First-principles data

An O atom (bonded to 3 In; 3.51 Å from the defect) at interstitial H (charge -1; as a hydroxyl; nearest metals In at 2.7 Å, In at 2.8 Å, In at 2.8 Å, Ga at 2.9 Å and Zn at 3.3 Å) in amorphous In-Ga-Zn oxide (In:Ga:Zn = 3:1:2) was studied in r2SCAN (remark: such values missed their lab check; a learned potential made the glass; it may ionize in a larger cell; metals trap two of the electrons, and in HSE06 such forms are almost never as stable as charge +1), where its C_Q(¹⁷O) equals 6.17 MHz and its asymmetry ηQ of the quadrupole coupling tensor equals 0.66. CCHCHCHC(C)CC* on Mo(321) was studied in RPBE//rev-vdW-DF2 (remark: the same calculation in rev-vdW-DF2 missed its lab check), where its energy of formation from CH4(g) and H2(g) equals 9.76 eV. The reaction O-[C4H12NSi]* + Hf(NEtMe)4 → O-Hf(NEtMe)3* + [C4H12NSi]NEtMe (Hf(NEtMe)4 = tetrakis(ethylmethylamido)hafnium) at a full inhibitor layer of bis(dimethylamino)dimethylsilane (bound by SiMe2(NMe2)2 + H* → SiC4H12N* + C2H7N; 1.7 per nm²), less one molecule per cell, on non-crystalline HfO2 with 6.7 surface OH groups per square nanometer (1.19 nm² cell, gas at 10 Pa) was studied in transition-state theory on HSE06-D3(BJ)//r2SCAN+rVV10 (remark: not checked against measurements; crowded by its periodic images; from a constrained structure, not a true saddle; one patch of a glass that a learned potential made; with estimated vibrations), where its log10 of the net turnover frequency in s⁻¹ at 150 °C, neglecting competing reactions equals -7.7, its log10 of the net turnover frequency in s⁻¹ at 250 °C, neglecting competing reactions equals -5.1 and its log10 of the net turnover frequency in s⁻¹ at 350 °C, neglecting competing reactions equals -5.4. Within harmonic transition-state theory on rev-vdW-DF2, TaNCl2* → TaNCl* + Cl* on the N-terminated ε-TaN(10-11) surface (remark: this method missed its lab check on barriers; no saddle, as the path falls straight to the products) is found to have a log10 kf(200 °C) in s⁻¹ of 9.0, a log10 kf(300 °C) in s⁻¹ of 9.6, a log10 kf(400 °C) in s⁻¹ of 10.1 and a log₁₀(k_−1/s⁻¹), reverse step, per site with θ = 1 for each reacting adsorbate, T = 300 °C of 8.3. H trapped at a vacancy of Cu in CuAl2 in I4/mcm (H next to 2 Al) was studied in r2SCAN, where its Bader charge on H equals -0.93 e and its H Bader volume equals 7.6 Å3. Within harmonic transition-state theory on r2SCAN+rVV10//rev-vdW-DF2, the reaction MoO2Br2* + SiCl3* → MoO2Br* + SiBrCl3* on Si-terminated hexagonal MoSi2(10-11) (remark: the same calculation in rev-vdW-DF2 missed its lab check on barriers; the surface itself rearranges; a lower path, on which other bonds change too, may exist; further bonds break past the saddle) is found to have a log10 of the forward rate constant in s⁻¹ at 200 °C, per site at unit coverages of 1.2, a log10 of the forward rate constant in s⁻¹ at 300 °C, per site at unit coverages of 3.2, a log10 of the forward rate constant in s⁻¹ at 400 °C, per site at unit coverages of 4.6 and a log₁₀(k_−1/s⁻¹), reverse step, per site with θ = 1 for each reacting adsorbate, T = 300 °C of 6.9. the gas-phase reaction Hf(N(CH3)2)3Cp + SiH3OH → Hf(N(CH3)2)2(OSiH3)Cp + HN(CH3)2 (second reactant: a molecular model of a lone silanol, in its smallest model; surface modeled: silica) was studied in PW6B95-D3(BJ)//ωB97X-D3(BJ) (remark: not checked against measurements), where its enthalpy of the singlet transition state relative to the separated reactants at 298 K equals -29.5 kJ/mol. the cleavage of the Ge–Si bond by aqueous HF2⁻ in the Ge(SiH3)(OH)2-SiH3 cluster model of SiGe (1 further explicit water, etchant at 1 mol/L, associative path) was studied in B3LYP-D4/C-PCM (remark: this method missed its lab check; rough, as its top isn't a saddle; with so few waters the separated reactants lie too high, so the etchant seems too reactive; ωB97M-V's barriers for Ge and SiGe are far above those from measured etch rates), where its free energy rise between the two structures that determine the ωB97M-V barrier (25 °C) equals 150.2 kJ/mol. Within LAK ΔSCF on r2SCAN geometries, a Ga atom (neighbours O at 1.85, 1.88, 1.95, 1.96 and 2.01 Å; nearest metal Zn at 2.80 Å) in a-InGaZnO (In:Ga:Zn = 1:1:2) (defect-free, quenched sample 1) (remark: not checked against measurements; a learned potential made the glass) is found to have a core-electron binding energy shift ΔCEBE of Ga 2p from the Ga mean in the defect-free film of -0.19 eV. Within r2SCAN+rVV10, a free-standing (100) film of 4 cation layers cut from tetragonal (P42/nmc) Hf0.5Zr0.5O2 (indexed on a 3.6 × 3.6 × 5.2 Å cell, Hf and Zr in alternate planes, bare) (remark: not checked against measurements; the film left that phase as it relaxed, and what it became depends on the search) is found to have a mean cation–anion bond length in cation layer 1 (numbered from the surface, average of the two faces) of 2.106 Å and a mean cation–anion bond length in cation layer 2 (numbered from the surface, average of the two faces) of 2.126 Å. the surface reaction CH3C(C)NH2_ads → CH2C(C)NH2_ads + H_ads on single-crystal Co(0001) was studied in optB88-vdW//rev-vdW-DF2 (remark: the same calculation in rev-vdW-DF2 missed its lab check; the program warned about an electronic state), where its Ea from the adsorbed reactant equals 1.13 eV. Within LAK on r2SCAN geometries, an O atom (bonded to 4 In; 2.64 Å from the defect) at interstitial H (charge -1; as H on metal; nearest metals In at 1.9 Å, In at 1.9 Å, In at 2.8 Å, In at 3.0 Å and In at 3.3 Å) in amorphous indium-gallium oxide (2:1 In:Ga) (remark: such values missed their lab check; a learned potential made the glass; usually not the lowest form at this charge; includes a lasting rearrangement of the glass) is found to have a C_Q(¹⁷O) of 2.29 MHz. Within ωB97M-V//ωB97X-D3(BJ), gaseous RuHF (name: fluorohydridoruthenium) (remark: not checked against measurements; a ground state's spin is unsure) is found to have a vertical IE of 9.84 eV, an adiabatic ionization energy (AIE) of 8.90 eV, a vertical electron affinity (VEA) of 1.83 eV and an electron affinity (adiabatic) of 1.96 eV. wurtzite AlN with Ca on 8.33% of the cation sites and Ta on 4.17% of the cation sites (stress-free, one quasi-random Al42Ca4Ta2N48 cell, lowest unconstrained path found for polarization reversal in 48 formula units) was studied in LDA (remark: not checked against measurements), where its polarization switching barrier equals 70.3 meV per formula unit. Within r2SCAN, wurtzite GaN alloyed with Sc at 33.3% of the cation sites ((0001) film at 0% biaxial strain, one quasi-random Ga32Sc16N48 cell) (remark: not checked against measurements) is found to have a cell parameter a of 3.304 Å and a lattice parameter c of 5.207 Å. The etch reaction HfF4(s) + PMe3(g) → HfF4(PMe3)(g) of crystalline HfF4 in C2/c was studied in ωB97M-V//r2SCAN+rVV10 (remark: only r2SCAN+rVV10 has a lab check's verdict), where its ΔE_rxn per atom removed (overall reaction) equals 1.84 eV. Within r2SCAN, an O atom (bonded to 2 Ga and 1 Zn; 2.41 Å from the defect) at an O vacancy (charge +2; the missing O was bonded to 2 Ga and 1 Zn; nearest metals Ga at 1.9 Å, Ga at 2.0 Å, Zn at 2.7 Å, Zn at 2.8 Å and Zn at 3.2 Å) in a-InGaZnO4 (cooling rate 3 K/ps) (remark: such values missed their lab check; a learned potential made the glass) is found to have a C_Q(¹⁷O) of 6.05 MHz and an asymmetry ηQ of the quadrupole coupling tensor of 0.62. Within r2SCAN-D4/SMD//B3LYP-D4 with 12 explicit outer waters, ligand substitution in water (C4H4O6²⁻ + [Ga(H2O)6]³⁺ ⇌ [Ga(C4H4O6)(H2O)4]⁺ + 2 H2O) (ligand, in any protonation state: L-tartrate) (remark: the same calculation in ωB97M-V/SMD missed its lab check; the method's mean absolute error on like measurements is 1.9 log units) is found to have a log10 K_assoc at T = 25 °C of 6.8. amorphous Ta2Si (melt-quenched) was studied in r2SCAN on PBEsol geometries (remark: a learned potential made the glass), where its rough Ta-derived fraction of the atom-projected DOS at the Fermi level equals 96 % and its rough Si-derived fraction of the atom-projected DOS at the Fermi level equals 4 %. As-doped Si3Ge (P-4m2, 2.08% of Si sites substituted, 7.5×10²⁰ cm⁻³) (ordered alloy, periodic array of neutral dopants, site beside 2 Si and 2 Ge, at the undoped r2SCAN lattice, site symmetry mm2, no spin-orbit coupling) was studied in HSE06 on r2SCAN geometries (remark: not checked against measurements; another form is close in energy, and other methods may prefer it; the sampled k-points may miss some valleys), where its Fermi energy measured from the bottom of the conduction band in the dopant-free host with as many added electrons and a uniform neutralizing background equals 0.409 eV. Pb adatom on free-standing monovacancy graphene (one C atom missing) (at the transition state for passing through) was studied in r2SCAN+rVV10, where its distance from the sheet's mid-plane equals 0.07 Å, its Bader charge of Pb equals 1.31 e, its local magnetic moment on the Pb atom from Hirshfeld partitioning equals 0.00 μB, its spin moment of the whole cell (N↑ − N↓) equals 0 μB, its shortest Pb–C distance d_min equals 1.94 Å and its ΔE_def(sheet) equals 4.26 eV. Within PBEsol, Ti at the Σ5 [001] symmetric tilt grain boundary with (310) boundary plane in fcc Cu (substituting for Cu, 1.24 solute atoms per nm²) is found to have a titanium solute magnetic moment of 0.00 μB. The band of the Mo-Cl stretch of Cl bonded to Mo (mixed with the motion of the slab's own bonds; one mode per cell) at the reacting site after the step Si-H* + MoO2Cl2 → Si-MoO2Cl* + HCl on hydrogen-terminated silicon (110) with one hydrogen atom on every surface atom (1.3 nm² cell) was studied in rev-vdW-DF2 (remark: the product may have lower forms), where its mean bond distance of the stretching bonds equals 2.268 Å. the 3rd TS for Ge-O cleavage with H2PO4⁻(aq) as the etching species and the Ge(OH)3-OGe(OH)3 cluster standing in for GeO2 (3 further explicit waters, etchant at 1 mol/L, associative path; at this point: Ge-O breaks) was studied in B3LYP-D4/C-PCM, where its distance between the central Ge and the leaving O equals 2.450 Å and its magnitude of the imaginary frequency ν‡ equals 70 cm⁻¹. Within r2SCAN-D4//ωB97X-D3(BJ), the gas-phase dissociative ionization e⁻ + SnH3(OSiMe3) → SnH3 + OSiMe3⁺ (rearranged) + 2 e⁻ (remark: not checked against measurements) is found to have a minimum energy thermochemically required for the reaction at 0 K of 9.96 eV. a single gas-phase pair of neutral Cd and Bi atoms (lowest electronic state found, relative to the separate atoms) was studied in scalar-relativistic LDA (remark: not checked against measurements), where its E_int at R = 0.4 Å equals 8695.5 eV, its E_int at R = 0.45 Å equals 6094.2 eV, its E_int at R = 0.5 Å equals 4422.0 eV, its E_int at R = 0.6 Å equals 2494.3 eV, its E_int at R = 0.7 Å equals 1447.8 eV and its E_int at R = 0.8 Å equals 865.9 eV. Within HSE06 (partly with r2SCAN force constants) + T-matrix and Boltzmann transport, a Li dopant on a C site in 3C-SiC (charge +3, Li relaxed off the site, like an interstitial beside a vacancy, no free-carrier scattering, 1e20 defects/cm³) (remark: the same calculation in r2SCAN missed its lab check on dopants that give free carriers; the defect's scattering is probably a little low; from a small supercell, whose images affect the defect strongly) is found to have an average phonon-defect scattering rate at 2 THz due to force-constant changes only of 0.48 ns⁻¹, an average phonon-defect scattering rate at 3 THz due to force-constant changes only of 3.7 ns⁻¹, an average phonon-defect scattering rate at 4 THz due to force-constant changes only of 27 ns⁻¹, an average phonon-defect scattering rate at 6 THz due to force-constant changes only of 270 ns⁻¹, an average phonon-defect scattering rate at 8 THz due to force-constant changes only of 140 ns⁻¹ and an average phonon-defect scattering rate at 12 THz due to force-constant changes only of 130 ns⁻¹. Within transition-state theory on rev-vdW-DF2//r2SCAN+rVV10 (no better than guessing on published processes), the initial uptake of Mo(C6H6)2 with no inhibitor on clean Co(0001) vs. amorphous SiO2 with 4.1 OH/nm² (precursor at 10 Pa) (remark: this method missed its lab check on sticking probabilities; first steps on ideal surfaces, not a film's selectivity; one patch of a glass that a learned potential made; the limits are for a further step that takes 1 s or no time; the slab has a lower form; this approach missed its lab check on selectivity; uptake on Co(0001) may be too high; uptake on SiO2 may be too low) is found to have a lower bound on log10(r_uptake on Co(0001) / r_uptake on SiO2) at 150 °C of 4.5, a lower bound on log10(r_uptake on Co(0001) / r_uptake on SiO2) at 250 °C of 4.5, a lower bound on log10(r_uptake on Co(0001) / r_uptake on SiO2) at 350 °C of 4.4, an upper limit of log10 of the uptake rate on Co(0001) over that on SiO2 at 150 °C of 7.9, an upper limit of log10 of the uptake rate on Co(0001) over that on SiO2 at 250 °C of 9.8 and an upper limit of log10 of the uptake rate on Co(0001) over that on SiO2 at 350 °C of 11.1. Intact adsorbed Si2Cl6 on hydroxylated (0001) surface of α-Al2O3 with a bridging OH density of 15.3 nm⁻² (coverage 0.73 per nm²) was studied in r2SCAN on r2SCAN+rVV10 geometries (remark: partly dissociated, with a bond stretched by over 18%; a bond of the surface opens), where its adsorbate-induced vacuum level shift relative to the adsorbate-free surface equals 1.72 eV. Within HSE06, free-standing 1T-PtSe2 monolayer with Cu at the Pt site (remark: a hybrid suits the metal reservoir poorly; a lower bound, as the guest's own compounds aren't counted; not checked against measurements) is found to have a neutral defect formation energy (Pt-rich, Cu from fcc Cu) of 2.51 eV and a neutral defect formation energy (Se-rich, Cu from fcc Cu) of 0.96 eV. Within rev-vdW-DF2, the band of the bend of OH bonded to Ga (one mode per cell) at the reacting site after the step H2O(g) → OH* + H* (at an adatom and the nearest rest atom (bare Ga and bare Ga)) on clean GaN(0001)-2×2 with Ga adatoms (1.0 nm² cell) (remark: the product may have lower forms) is found to have a harmonic frequency of 830 cm⁻¹. Within r2SCAN, LuIrGe in Pnma (r2SCAN structure, axes b < a < c) is found to have an average Fermi velocity of 4.13 ×10⁵ m/s.